{"compound": "C₁₄H₁₂N₆S₂", "space_group": "P-1", "method": "r²SCAN+rVV10", "effective mass of holes at an angle of 13° to [1−10] [mₑ]": 3.9, "hole eff. mass (28° from a) [mₑ]": 20}
{"compound": "ordered Pb₂AsS₃I₀.₅Cl₀.₅", "space_group": "Pmn2₁", "method": "r²SCAN+rVV10", "hole effective mass along the b axis [mₑ]": 0.41, "c-axis hole effective mass [mₑ]": 0.52, "mh* along a [mₑ]": 3.5}
{"compound": "BaNiSe₂O₆", "space_group": "C2/c", "method": "r²SCAN+U", "hole effective mass along the b axis [mₑ]": 2.1, "effective mass of holes at an angle of 28° to [10−1] [mₑ]": 5.1, "effective mass of holes at an angle of 10° to [101] [mₑ]": 13}
{"compound": "C23H14O", "space_group": "P-1", "method": "r²SCAN+rVV10", "mh* along a [mₑ]": 3.9}